Calculated properties

HSE06 ΔSCF predicts that an O atom (bonded to 2 Zr at 2.06 to 2.23 Å and 2 Hf at 2.26 to 2.35 Å; 2.2 Å from the defect's centre; 2.4 Å into the orthorhombic Hf0.5Zr0.5O2 from the interface) at an O vacancy (charge +1; spin moment 1 μB; 3.0 Å into the orthorhombic Hf0.5Zr0.5O2 from the interface) in a stack of orthorhombic Hf₀.₅Zr₀.₅O₂(100)/amorphous SiO₂ stack (remark: atoms' shifts narrowly missed their lab check; one small model of the interface; the alloy is an ordered stand-in; the mean of any spin-split line) has a core-level O 1s binding-energy shift (relative to the mean line inside the orthorhombic Hf0.5Zr0.5O2 without the defect) of 0.40 eV. PBEsol ΔSCF on r²SCAN+rVV10 geometries gives an O atom (in C3H9OSi; bonded to C and Si; accepting an H bond from O) of the adsorbed product of the step O-SiMe3* + H2O2 → O-SiMe2(OMe)* + H2O (earlier: SiMe3(NMe2) binds at O-H and loses NMe2 as HNMe2) on hydroxylated α-cristobalite SiO₂(101) (single silanols, 4.9 OH/nm²) (at a coverage of 0.61/nm²) (remark: not checked against measurements; the product may have lower forms) an O 1s XPS chemical shift vs. O bonded to both H and O in the free H₂O₂ molecule of -2.69 eV.